{"compound": "tetragonal PtIrKSb2", "space_group": "I-4m2", "method": "r2SCAN+rVV10", "density [g/cm³]": 8.98, "cohesive energy [eV/atom]": 4.40, "states at Fermi level [per eV per atom]": 0.50}
{"compound": "cubic trinickel phosphide", "space_group": "Pm-3m", "method": "DFT-PBE", "density [g/cm³]": 8.03, "energy above competing phases [meV/atom]": 198, "cohesive energy [eV/atom]": 4.69, "states at Fermi level [per eV per atom]": 1.09, "experiment": "Ni3P (I-4): density 7.9 g/cm³ (pycnometry)"}
{"compound": "layered alpha-lithium aluminate", "method": "DFT (r2SCAN)", "density [g/cm³]": 3.43, "energy above competing phases [meV/atom]": -86, "cohesive energy [eV/atom]": 5.68, "experiment": "density 3.4 g/cm³ (α, theoretical density)"}
{"compound": "tetragonal ScPa9", "space_group": "P4/nmm", "method": "DFT-PBEsol", "density [g/cm³]": 14.98, "states at Fermi level [per eV per atom]": 2.41}